Computed values

HSE06 gives the (110) face of monoclinic MgPb4SnS6 (P2/m) (10.8-Å-thick slab) a calculated energy band gap of 1.18 eV.

PBE gives a (010) thin film of AuCuSn2 (approximately 11 Å in thickness, {0001}-oriented with respect to the parent hexagonal axes) a calculated energy band gap of 0.00 eV.